Formula	System	Functional	Remark	Thermochemical threshold at 0 K [eV]
the gas-phase dissociative ionization e⁻ + nBuOH → CH2CH2OH + C2H5⁺ + 2 e⁻	parent molecule: 1-butanol	ωB97M-V//ωB97X-D3(BJ)	-	11.73
gas-phase dissociative ionization e⁻ + ZrEt → Zr + C2H5⁺ + 2 e⁻	-	B2GP-PLYP-D3(BJ)//ωB97X-D3(BJ)	not checked against measurements; a ground state's spin is unsure; an atom's spin-orbit lowering may be too small	10.39
CF2C⁻ + H fragmentation pathway of electron attachment to an isolated CF2=CH molecule	parent molecule: 2,2-difluorovinyl radical	CCSD(T)//ωB97X-D3(BJ)	not checked against measurements	2.06
MoF2Cl + Cl⁺ + 2e⁻ channel in the electron ionization of gas-phase MoF2Cl2	-	ωB97M-V//ωB97X-D3(BJ)	not checked against measurements	16.26
H-atom loss on electron ionization of gaseous Nb(O)H2 (products: Nb(O)H⁺ + H + 2 e⁻)	-	r²SCAN-D4//ωB97X-D3(BJ)	not checked against measurements	10.54
gas-phase ion-pair formation e⁻ + CF3C≡CH → CF3⁺ + C2H⁻ + e⁻	parent molecule: 3,3,3-trifluoropropyne	CCSD(T)//ωB97X-D3(BJ)	not checked against measurements	11.40
IrO + Br⁺ + 2e⁻ channel in the electron ionization of gas-phase IrOBr	-	B2GP-PLYP-D3(BJ)//ωB97X-D3(BJ)	not checked against measurements; a ground state's spin is unsure	15.37
electron-induced heterolysis SeH(SH) → SeH⁺ + SH⁻ in the gas phase	-	CCSD(T)//ωB97X-D3(BJ)	not checked against measurements	9.79
CBr⁻ formation by electron attachment to gas-phase CFBr with loss of a neutral fluorine atom	-	PBE0-D3(BJ)//ωB97X-D3(BJ)	not checked against measurements	3.40
the gas-phase dissociative electron attachment e⁻ + Ta(NtBu)Br3 → TaBr3 + NtBu⁻	-	PBE0-D3(BJ)//ωB97X-D3(BJ)	not checked against measurements; a ground state's spin is unsure	6.05
dissociation of an isolated GeF2 molecule into GeF and F⁻ upon capture of a free electron	-	PBE0-D3(BJ)//ωB97X-D3(BJ)	not checked against measurements	2.28
BH⁻ formation by electron attachment to gas-phase BHBr with loss of a neutral bromine atom	-	ωB97M-V//ωB97X-D3(BJ)	not checked against measurements	3.38